DFT results

Task: estimate the r2SCAN with HSE06 band edges result for a substitutional N impurity at the O site (N_{O}) in tetragonal InO (I4/mmm, no. 139) (at the chemical potential limit most favorable to the defect) (remark: further charges may be stable).
Answer: formation energy with Fermi level in mid gap 2.39 eV

Q: What does r2SCAN+rVV10 give for Pt3RhTe8 (C2/m)?
A: The layer thickness between outermost nuclei is 2.89 Å, the layer strain when freed is -3.1 %, the layer spacing in the crystal is 5.31 Å and the shortest contact between layers is 3.47 Å.

Task: estimate the PBE0 result for N on O's site next to N on O's site in MgO (Fm-3m).
Answer: binding energy (positive if they attract) (N_O(+1) + N_O(+2) → N_O–N_O(+3)) 4.03 eV, binding energy (positive if they attract) (N_O(+1) + N_O(+1) → N_O–N_O(+2)) 2.80 eV, binding energy (positive if they attract) (N_O(-1) + N_O(0) → N_O–N_O(-1)) 0.45 eV and binding energy (positive if they attract) (N_O(-1) + N_O(-1) → N_O–N_O(-2)) -0.52 eV

Q: What does PBE0 give for a substitutional Sb impurity at the Ge site next to a substitutional As impurity at the Ge site (Sb_{Ge}–As_{Ge}) in rutile GeO2 (P4_2/mnm, no. 136)?
A: The binding energy (positive if they attract) (As_Ge(+1) + Sb_Ge(+1) → As_Ge–Sb_Ge(+2)) is -0.33 eV and the binding energy (positive if they attract) (As_Ge(-1) + Sb_Ge(+1) → As_Ge–Sb_Ge(0)) is 0.47 eV.

Q: What does r2SCAN with HSE06 band edges give for a substitutional Sr impurity at the Ag site (Sr_{Ag}) in cubic AgIn5S8 (F-43m, no. 216) (at the chemical potential limit most favorable to the defect)?
A: The formation energy with Fermi level in mid gap is 0.47 eV.

Task: estimate the r2SCAN meta-GGA result for a (0001) slab of rhombohedral Al8ScY3 (R3m, no. 160) (top layer Y, then Al and Sc).
Answer: work function 3.1 eV

Q: What does r2SCAN+rVV10 with HSE06 band edges give for Ba on Cs's site in CsAgO (I4/mmm)?
A: The transition level above valence band (+1/0) is 2.62 eV and the transition level below conduction band (+1/0) is 0.12 eV.

Q: What does r2SCAN with HSE06 band edges give for a Pd interstitial (Pd_{i}) in tetragonal O4PdTi (I4_1md, no. 109) (remark: further charges may be stable)?
A: The transition level above valence band (+4/+3) is 1.44 eV and the transition level below conduction band (+4/+3) is 0.72 eV.